Computed values

Task: estimate the DFT-r2SCAN result for Zn₃Mg₃Ni₄Sr₂ (Cmmm).
Answer: volume 18.1 Å³/atom